Computed values

crystal; symmetry; case; method; remark; result
monoclinic ZrO2; P21/c; Nb on Zr's site, charge 0, spin 1/2, about C1 symmetry, nucleus: O with 2 Zr at 2.07 to 2.08 Å and 1 Nb at 2.08 Å, 2.08 Å from the atom with the most spin; DD-PBE0 on HSE06 geometries; -; "isotropic ¹⁷O hyperfine coupling a 2.27 MHz; axial ¹⁷O hyperfine coupling b (A∥ = a + 2b) -2.03 MHz; net spin on the atom (in its Voronoi cell) 0.015 electrons"
m-hafnium oxide; -; N at an interstitial site adjacent to Ti substituting for Hf, charge 0, spin 1/2, about C1 symmetry, nucleus: O with 1 Ti at 1.94 Å and 2 Hf at 2.05 to 2.11 Å, 2.94 Å from the atom with the most spin; r²SCAN on HSE06 geometries; "this charge is never the stable one; in a test radical the isotropic part was over 25% off the all-electron value"; "isotropic ¹⁷O hyperfine coupling a -6.45 MHz; axial ¹⁷O hyperfine coupling b (A∥ = a + 2b) -3.36 MHz"
theta-alumina; -; Al monovacancy adjacent to Mg substituting for Al, charge -1, spin 3/2, on the Al site with 4 O at a mean 1.77 Å and the Al site with 6 O at a mean 1.93 Å, about Cs symmetry, nucleus: O with 3 Al at 1.92 to 1.94 Å, 1 Mg at 2.13 Å and 1 O at 2.17 Å, 3.4 Å from the atom with the most spin; DD-PBE0 on HSE06 geometries; the ground state is unsure; "isotropic ¹⁷O hyperfine coupling a -14.1 MHz; axial ¹⁷O hyperfine coupling b (A∥ = a + 2b) -24.9 MHz; quadrupole coupling eQVzz/h of ¹⁷O -6.55 MHz; net spin on the atom (in its Voronoi cell) 0.442 electrons"
HfZrO4 (HZO); Pc; La substituting for Hf adjacent to F substituting for O, polar orthorhombic phase, Hf and Zr in alternate (001) planes, charge +1, spin 1/2, on the O site with 1 Hf and 2 Zr at a mean 2.11 Å, about C1 symmetry, nucleus: O with 1 O at 2.07 Å, 2 Hf at 2.20 to 2.25 Å and 2 Zr at 2.21 to 2.35 Å, 2.07 Å from the atom with the most spin; DD-PBE0 on HSE06 geometries; a lower, rearranged state exists; "isotropic ¹⁷O hyperfine coupling a -67.6 MHz; axial ¹⁷O hyperfine coupling b (A∥ = a + 2b) -66.4 MHz; quadrupole coupling eQVzz/h of ¹⁷O -6.38 MHz; net spin on the atom (in its Voronoi cell) 0.405 electrons"